Q: What does RPBE on r2SCAN geometries give for one impact of a neutral 5 eV H atom on clean (100) surface of silicon with buckled dimers in a p(2×2) arrangement (normal incidence, aimed 0.1 Å from the topmost Si atom, impact parameters 0.10 Å to top-layer Si and 1.82 Å to Si lying 1.4 Å below the top, slab temperature 0 K, at maximum force on the projectile) (remark: not checked against measurements; one trajectory, not a mean)?
A: The system potential energy measured from that of the unperturbed target and the free projectile is 5.05 eV.

Q: What does r2SCAN+rVV10 on r2SCAN geometries give for one impact of a neutral 25 eV He atom on bare W(100) surface (incident along the normal, on a line that passes 0.81 Å from W at the top and 1.67 Å from W 1.5 Å below the top, slab at 0 K, at the moment of the greatest force on the projectile) (remark: not checked against measurements; one trajectory, not a mean)?
A: The system potential energy measured from that of the unperturbed target and the free projectile is 21.59 eV.

Task: estimate the RPBE on r2SCAN geometries result for one impact of a neutral 6.8 eV Xe atom on bare Pt(111) surface (45° off-normal incidence, aimed along a line 1.09 Å from one top-layer Pt atom and 1.00 Å from another, substrate temperature 0 K, at the instant of maximum force on the projectile) (remark: not checked against measurements; one trajectory, not a mean).
Answer: system potential energy measured from that of the unperturbed target and the free projectile 3.89 eV

Q: What does PBEsol on r2SCAN geometries give for one impact of a neutral 50 eV Ar atom on rearranged form of amorphous SiO2 with F (incident along the normal, aimed at a point 0.1 Å from the middle of the widest gap between the top atoms, on a line that passes 1.84 Å from F 0.5 Å below the top and 1.56 Å from O 1.2 Å below the top, slab at 0 K, at the moment of the greatest force on the projectile) (remark: not checked against measurements; one trajectory, not a mean; a learned potential made the glass)?
A: The system potential energy measured from that of the unperturbed target and the free projectile is 19.52 eV.

Task: estimate the PBEsol on r2SCAN geometries result for one impact of a neutral 5 eV H atom on monoclinic HfO2(-111) after fluorination to a coverage of 18.3 F/nm² (incident along the normal, aimed at a point 0.1 Å from the highest Hf atom, on a line that passes 0.54 Å from F 1.8 Å above the top and 0.10 Å from Hf at the top, slab at 0 K, at the moment of the greatest force on the projectile) (remark: not checked against measurements; one trajectory, not a mean).
Answer: system potential energy measured from that of the unperturbed target and the free projectile 2.64 eV

Task: estimate the PBEsol on r2SCAN geometries result for one impact of a neutral 42 eV Ar atom on (0001)-oriented graphite (incident along the normal, aimed at a point 0.1 Å from the middle of the widest gap between the top atoms, on a line that passes 1.32 Å from C at the top and 1.36 Å from C at the top, slab at 0 K, at the moment of the greatest force on the projectile) (remark: not checked against measurements; one trajectory, not a mean).
Answer: system potential energy measured from that of the unperturbed target and the free projectile 19.76 eV

Task: estimate the r2SCAN+rVV10 on r2SCAN geometries result for one impact of a neutral 50 eV Ar atom on bare Cu(111) (incident along the normal, on a line that passes 0.71 Å from Cu at the top and 1.90 Å from Cu at the top, slab at 0 K, at the moment of the greatest force on the projectile) (remark: not checked against measurements; one trajectory, not a mean).
Answer: system potential energy measured from that of the unperturbed target and the free projectile 23.65 eV